{"formula": "CaCuO7P2", "sg": "P21/c, monoclinic", "case": "for T = 600 K", "xc": "r2SCAN", "frequency below which phonons contribute 50% of κ_L in 100 nm grains [1/cm]": 69, "frequency below which phonons contribute 90% of κ_L in 100 nm grains [1/cm]": 228}